Computed values

rev-vdW-DF2 predicts that CCCC(ads) → 2 C2(ads) on TaSi2(10-12) with Si termination (remark: not checked against measurements) has a ΔEr (each adsorbed species calculated separately) of 0.97 eV.
r2SCAN+rVV10//rev-vdW-DF2 gives the reaction CoCp(CO)2* → Co(CO)2* + (Cp)* on Co/Si-terminated CoSi2(110) (remark: this method puts whole depositions too far uphill) a ΔEr (each adsorbed species calculated separately) of -0.67 eV.
RPBE//rev-vdW-DF2 predicts that the reaction MoO(acac)2(OH)* → MoO2(acac)2* + H* on Mo(110) (acac: acetylacetonate) (remark: this method puts whole depositions too far uphill) has a ΔEr (each adsorbed species calculated separately) of -1.15 eV.
HSE06-D3(BJ)//r2SCAN+rVV10 predicts that the reaction O-H* + Ru(tmm)(CO)3 → O-Ru(CO)3(tmm·H)* (Ru(tmm)(CO)3 = tricarbonyl(trimethylenemethane)ruthenium) at a full inhibitor layer of (dimethylamino)trimethylsilane (bound by SiMe3(NMe2) + H* → SiC3H9* + C2H7N; 2.7 per nm²) on amorphous MoO3 with 4.1 OH per nm² (a model of molybdenum's native oxide) (1.46 nm² cell) (remark: not checked against measurements; a surface atom is drawn up, over an unknown barrier; one patch of a glass that a learned potential made) has a reaction energy with the products still adsorbed, referenced to the separated reactants of 0.10 eV.
RPBE//rev-vdW-DF2 gives the reaction Al(CH3)2Cl* → Al(CH3)2* + Cl* on Al-terminated θ-CuAl2(001) precovered with 6.8 CH3 per nm² (slab cell with a surface area of 1.46 nm²) (remark: this method puts whole depositions too far uphill; the surface itself rearranges; the layer rearranges into a higher form than its reference, and a lower one may exist) a ΔEr (each adsorbed species calculated separately) of 1.56 eV.
RPBE//rev-vdW-DF2 predicts that CH3NC(CH3)(O)NCH3* → Me-amd* + O* on the Cu(111) surface (Me-amd: N,N'-dimethylacetamidinate) (remark: not checked against measurements) has a ΔEr (each adsorbed species calculated separately) of -1.41 eV.
r2SCAN+rVV10 predicts that the reaction Cl* + SiH2Cl2 → H* + SiHCl3 on chlorine-passivated Si0.5Ge0.5(100)-(2×1) surface with a single Cl on every dimer atom (in-plane cell area 1.22 nm²) (remark: not checked against measurements; one random arrangement of the alloy) has a reaction energy with the products still adsorbed, referenced to the separated reactants of -0.62 eV, a reaction energy to the fully separated products, referenced to the separated reactants of -0.32 eV and a by-product desorption energy of 0.30 eV.
rev-vdW-DF2//r2SCAN+rVV10 predicts that the reaction Ru(tmm)(CO)3 → Ru(tmm)(CO)2* + CO (Ru(tmm)(CO)3 = tricarbonyl(trimethylenemethane)ruthenium) at a full inhibitor layer of pyridine (bound by pyridine + H* → C5H6N*; 1.4 per nm²), less one molecule per cell, on a-TiO2 slab with 4.1 surface OH per nm² (in-plane cell area 1.46 nm²) (remark: not checked against measurements; one patch of a glass that a learned potential made) has a reaction energy with the products still adsorbed, referenced to the separated reactants of 0.47 eV and a reaction energy to the fully separated products, referenced to the separated reactants of 0.75 eV.
HSE06-D3(BJ)//r2SCAN+rVV10 predicts that the reaction O-H* + RuO4 → O-RuO3(OH)* at a full inhibitor layer of trimethoxy(propyl)silane (bound by Si(nPr)(OMe)3 + H* → SiC5H13O2* + CH4O; 2.8 per nm²) on amorphous SiO2 with 4.1 OH per nm² (1.45 nm² cell) (remark: not checked against measurements; its electronic state is in doubt; one patch of a glass that a learned potential made; the slab has a lower form) has a reaction energy with the products still adsorbed, referenced to the separated reactants of 1.75 eV.
rev-vdW-DF2 gives the reaction AlH(acac)* → Al(acac)* + H* on Ir(111) (acac: acetylacetonate) (remark: this method puts whole depositions too far uphill) a ΔEr (each adsorbed species calculated separately) of 0.07 eV.
r2SCAN on r2SCAN+rVV10 geometries gives the reaction C=C + H2O → C(OH)-CH of one molecule with one C=C bond in hydrogenated amorphous carbon with 36 atomic percent hydrogen (simulated as C96H54) (at one 1.35 Å bond picked for a low transition state, with the attacked C bonded to 3 C, and the double bond's other C to 3 C at angles of 109° and 115° to the bond) (remark: the same calculation in r2SCAN+rVV10 missed its lab check on reaction energies; the glass is a bond-switching model) an energy of reaction from the separated gas molecule and glass, negative when energetically favored of 0.35 eV.
optB88-vdW//r2SCAN+rVV10 predicts that the reaction [C5H7O2]* + HfCp2Cl2 → Cl* + [C5H7O2]Hf(C5H5)2Cl (HfCp2Cl2 = dichlorobis(cyclopentadienyl)hafnium) at a full inhibitor layer of acetylacetone (enol) (bound by Hacac + NH2* → C5H7O2* + NH3; 3.4 per nm²), less one molecule per cell, on amorphous Si3N4 surface with 4.3 NH2 nm⁻² and 4.3 NH nm⁻² (in-plane cell area 1.16 nm²) (remark: not checked against measurements; its edge-sharing tetrahedra may be unusually reactive; one patch of a glass that a learned potential made; the slab has a lower form) has a reaction energy to the fully separated products, referenced to the separated reactants of 0.89 eV.
optB88-vdW//rev-vdW-DF2 predicts that surface dissociation of adsorbed P2 to 2 adsorbed P atoms on the aluminum-terminated (100) facet of RuAl (remark: not checked against measurements) has a ΔEr (each adsorbed species calculated separately) of -1.07 eV.
rev-vdW-DF2 predicts that the reaction iPr-dad* → CH3CH(CH3)NCHCNCH(CH3)CH3* + H* on Co/Si-terminated CoSi(100) (iPr-dad: 1,4-diisopropyl-1,4-diazabutadiene) (remark: not checked against measurements) has a ΔEr (each adsorbed species calculated separately) of -0.22 eV.
r2SCAN+rVV10 predicts that the etch step *RuO2Cl + *Cl → RuO2Cl2(g) (the Ru is an adatom, and takes Cl from the terrace) on Ru(0001) with its terrace covered by 6.0 Cl per nm² (1.01 nm² slab cell) (remark: not checked against measurements) has an energy of reaction with the products at infinite separation of 4.73 eV, a ΔE_rxn before desorption of the products of -0.10 eV and an E_des of the gaseous product of 4.83 eV.
HSE06-D3(BJ)//r2SCAN+rVV10 gives the reaction O-H* + Hf(NMe2)4 → O-Hf(NMe2)3* + HNMe2 (Hf(NMe2)4 = tetrakis(dimethylamido)hafnium) at a full inhibitor layer of acetic acid (bound by AcOH + OH* → C2H3O2* + H2O; 3.4 per nm²) on amorphous WO3 with 4.1 OH/nm² (model of the native oxide on W) (in-plane cell area 1.46 nm²) (remark: not checked against measurements; its electronic state is in doubt; may be too low, as electrons probably enter the slab's coarsely sampled conduction band; one patch of a glass that a learned potential made) a reaction energy with the products still adsorbed, referenced to the separated reactants of -1.34 eV and a reaction energy to the fully separated products, referenced to the separated reactants of -1.20 eV.
rev-vdW-DF2 on r2SCAN+rVV10 geometries gives the reaction P-O + H2O → P-OH + H-O of one molecule with one P-O bond in borophosphosilicate glass (Si28B6P4O75, B:P:Si = 3:2:14) (mean from a sample of 3 typical bonds) (remark: the same calculation in r2SCAN+rVV10 missed its lab check on reaction energies; the glass is a bond-switching model) an energy of reaction from the separated gas molecule and glass, negative when energetically favored of -0.34 eV.
RPBE//rev-vdW-DF2 predicts that the decomposition of the SiCl adsorbate to Cl and Si adatoms on tungsten (110) (remark: not checked against measurements) has a ΔEr (each adsorbed species calculated separately) of -0.33 eV.
r2SCAN+rVV10//rev-vdW-DF2 gives SiHCl2* ⟶ SiHCl* + Cl* at the Si-terminated (011) facet of IrSi (lattice constants b < a < c) (remark: not checked against measurements) a ΔEr (each adsorbed species calculated separately) of -0.44 eV.
r2SCAN+rVV10 gives the reaction O-H* + Ru(C6H6)(chd) → O-Ru(chd)(C6H6·H)* (Ru(C6H6)(chd) = (benzene)(1,3-cyclohexadiene)ruthenium) on Cu2O(100) with 5.6 bridging OH per nm² (a model of copper's native oxide) (1.43 nm² cell) (remark: not checked against measurements) a reaction energy with the products still adsorbed, referenced to the separated reactants of 0.14 eV.
r2SCAN+rVV10//rev-vdW-DF2 gives the reaction HiPr-amd* → iPr-amd* + H* on Al/Co-terminated CoAl(110) (HiPr-amd: N,N'-diisopropylacetamidine, iPr-amd: N,N'-diisopropylacetamidinate) (remark: not checked against measurements; the program warned about an electronic state; the slab's lower magnetic state isn't used) a ΔEr (each adsorbed species calculated separately) of -0.68 eV.
PBE0-D3(BJ) on r2SCAN+rVV10 geometries predicts that the reaction Si-CH3 + HCl → Si-Cl + CH4 of one molecule with one Si-CH3 bond in low-k organosilicate glass (SiCOH) with a 1:1 CH3:Si ratio (Si22C22O33H66 supercell) (site selected as typical, Si–C distance 1.84 Å, first shell of 3 O and 1 C for the attacked Si, 3 H and 1 Si for the leaving C, Si–C–neighbor angles 111°, 111°, 111°) (remark: the same calculation in r2SCAN+rVV10 missed its lab check on reaction energies; the glass is a bond-switching model) has a net reaction energy (zero at infinitely separated molecule and glass, byproduct evolved as free gas, exothermic negative) of -1.05 eV.
RPBE//rev-vdW-DF2 gives the reaction SiF2I* → SiFI* + F* on Ru/Si-terminated CsCl-type RuSi(110) (remark: not checked against measurements) a ΔEr (each adsorbed species calculated separately) of 0.89 eV.
rev-vdW-DF2//r2SCAN+rVV10 predicts that the etch step HCl(g) → Cl (on 1 Al) + H (on 1 N) (HCl splitting its H-Cl bond, starting over Al and N) on bare AlN(10-10) (0.93 nm² cell) (remark: not checked against measurements) has a reaction energy from separated reactants to product of -3.07 eV and an energy of the same dissociation (from the separated reactants to its lowest product found, which may be bonded otherwise than in the equation) of -3.26 eV.
optB88-vdW//rev-vdW-DF2 predicts that the surface reaction Al(CH3)2BrCl_ads → Al(CH3)2Cl_ads + Br_ads on Al3Sc(111), Al/Sc termination (remark: this method puts whole depositions too far uphill) has a ΔEr (each adsorbed species calculated separately) of -0.36 eV.
HSE06-D3(BJ)//r2SCAN+rVV10 gives the reaction H* + H* → H2(g) (recombinative desorption) at the two atoms of one dimer (Ge-H and Ge-H) on otherwise clean Ge(001)-2×1 at ε∥ = −3.0% (in-plane supercell area 2.41 nm²) (remark: not checked against measurements; other bonds change too; the surface rearranged as it relaxed) an E_rxn to fully separated products of 1.17 eV, an energy of reaction to the adsorbed products (desorption not included) of 1.07 eV and a product desorption energy of 0.11 eV.
r2SCAN+rVV10//rev-vdW-DF2 predicts that WCl3(a) → WCl2(a) + Cl(a) on the Si-terminated (112) face of the tetragonal polymorph of WSi2 (remark: this method puts whole depositions too far uphill) has a ΔEr (each adsorbed species calculated separately) of -0.47 eV.
HSE06-D3(BJ)//r2SCAN+rVV10 with a CCSD(T) cluster correction predicts that the reaction Si2H6(g) + Cl* → SiH3* + SiH3Cl(g) (exchange with a surface group; the two bonds swap partners) at a surface Si atom that is rebonded to a step on Cl-terminated Si(001)-(2×1) with rebonded SB steps (in-plane supercell area 4.73 nm²) (remark: not checked against measurements; other bonds change too; the product isn't quite the equation's) has a reaction energy with both reactants and products at infinite separation of -0.40 eV and a product-complex energy relative to the separated reactants (products adsorbed, not yet desorbed) of 1.38 eV.
rev-vdW-DF2//r2SCAN+rVV10 predicts that the reaction O-H* + HfCl4 → O-HfCl3* + HCl at a full inhibitor layer of aniline (bound by aniline + OH* → C6H6N* + H2O; 3.6 per nm²) on wurtzite-structure (B4) CoO(0001) with 5.7 bridging OH per nm², standing in for the native oxide of cobalt (in-plane cell area 1.40 nm²) (remark: not checked against measurements; this method nearly closes the oxide's gap) has a reaction energy to the fully separated products, referenced to the separated reactants of -1.37 eV.
optB88-vdW//rev-vdW-DF2 predicts that the reaction Ni(tmeda)Cl2* + H* → Ni(tmeda)Cl* + HCl* on Ni(111) (tmeda: tetramethylethylenediamine) (remark: this method puts whole depositions too far uphill) has a ΔEr (each adsorbed species calculated separately) of 0.55 eV.
rev-vdW-DF2 gives the decomposition of CH2N* into CH2* and N* over Hf/N-terminated HfN(100) (remark: not checked against measurements; the program warned about an electronic state) a ΔEr (each adsorbed species calculated separately) of 1.16 eV.
RPBE//rev-vdW-DF2 gives the reaction SiHN(C(CH3)(NCH3))(CH3)* → Me-amd* + SiH* on Sc/Si-terminated ScSi(010) (axes c < a < b) (Me-amd: N,N'-dimethylacetamidinate) (remark: not checked against measurements; the program warned about an electronic state) a ΔEr (each adsorbed species calculated separately) of -1.35 eV.